DFT results

Crystal; Case; Theory; Remark; Result
isolated neutral Ne–Pd atom pair; ΔE = E_pair − ΣE_atom, lowest electronic state identified; scalar-relativistic PBE0; not checked against measurements; "interaction energy (1.8 Å apart) 1.836 eV; interaction energy (2 Å apart) 0.783 eV; interaction energy (2.2 Å apart) 0.345 eV; interaction energy (2.4 Å apart) 0.153 eV; interaction energy (2.6 Å apart) 0.064 eV"
isolated neutral W–Au atom pair; ΔE = E_pair − ΣE_atom, lowest electronic state identified; scalar-relativistic LDA; "not checked against measurements; lacks spin-orbit coupling, which matters here"; "interaction energy (1.8 Å apart) 4.202 eV; interaction energy (2 Å apart) -0.979 eV; interaction energy (2.2 Å apart) -2.913 eV; interaction energy (2.4 Å apart) -3.399 eV"
isolated neutral H–La atom pair; ΔE = E_pair − ΣE_atom, lowest electronic state identified; scalar-relativistic ωB97M-V; not checked against measurements; "interaction energy (1.2 Å apart) 3.775 eV; interaction energy (1.3 Å apart) 1.475 eV; interaction energy (1.4 Å apart) -0.106 eV; interaction energy (1.5 Å apart) -1.198 eV; interaction energy (1.6 Å apart) -1.944 eV"
isolated neutral Kr–Pb atom pair; ΔE = E_pair − ΣE_atom, lowest electronic state identified; scalar-relativistic r2SCAN; "not checked against measurements; lacks spin-orbit coupling, which matters here"; "interaction energy (1.8 Å apart) 13.38 eV; interaction energy (2 Å apart) 6.498 eV; interaction energy (2.2 Å apart) 3.059 eV; interaction energy (2.4 Å apart) 1.348 eV; interaction energy (2.6 Å apart) 0.518 eV; interaction energy (2.8 Å apart) 0.135 eV"